Simulation summary

1. orthorhombic Rh3V2 (Immm, orthorhombic), at 16 GPa: DFT-PBEsol (remark: without LO-TO splitting) highest zone-center phonon 285 cm-1
2. trigonal BaSb2Sr2 (P-3m1, trigonal): PBEsol+D3 (remark: without LO-TO splitting) highest zone-center phonon 136 cm-1
3. tetragonal GaPSe4 (P-42c, tetragonal), at 1 GPa: r2SCAN+D3(BJ) (remark: without LO-TO splitting) highest zone-center phonon 451 cm-1
4. tetragonal Be2Se2TeZn (I-4m2, tetragonal): DFT-r2SCAN (remark: without LO-TO splitting) highest zone-center phonon 543 cm-1
5. trigonal Al2As5Ga4Sb (P3m1, trigonal): DFT-PBEsol (remark: without LO-TO splitting) highest zone-center phonon 367 cm-1
6. trigonal Al2As2BP (P3m1, trigonal), at 6 GPa: DFT-PBEsol (remark: without LO-TO splitting) highest zone-center phonon 669 cm-1
7. cubic AlInPdRu (F-43m, cubic): PET-OMat-S (machine-learned potential) (remark: without LO-TO splitting) highest zone-center phonon 230 cm-1
8. orthorhombic MnTi3 (Immm, orthorhombic), at 6 GPa: DFT-r2SCAN (remark: without LO-TO splitting) highest zone-center phonon 299 cm-1
9. L10 PtV: DFT-HSE06 (remark: without LO-TO splitting) highest zone-center phonon 241 cm-1
10. orthorhombic CoCu5 (Cmmm, orthorhombic): PET-OMat-S (machine-learned potential) (remark: without LO-TO splitting) highest zone-center phonon 255 cm-1
11. cubic LiPdSiY (F-43m, cubic): SevenNet-0 (machine-learned potential) (remark: without LO-TO splitting) highest zone-center phonon 350 cm-1
12. trigonal NbTaZr (P3m1, trigonal): DFT-PBEsol (remark: without LO-TO splitting) highest zone-center phonon 151 cm-1
13. cubic IrMgRhTi (F-43m, cubic): DFT-PBEsol (remark: without LO-TO splitting) highest zone-center phonon 344 cm-1
14. tetragonal HfTi2Zn (I4/mmm, tetragonal): DFT-PBEsol (remark: without LO-TO splitting) highest zone-center phonon 266 cm-1
15. triclinic GeO4Si (P1, triclinic): DFT-PBEsol (remark: without LO-TO splitting) highest zone-center phonon 1086 cm-1
16. orthorhombic CSiW2 (Imm2, orthorhombic): DFT-PBEsol (remark: without LO-TO splitting) highest zone-center phonon 520 cm-1